Crystal; Symmetry; Case; Method; Calculated VBM–CBM gap [eV]
HfCuSn; P63mc; +1% uniaxial strain along [1-100]; HSE; 0.00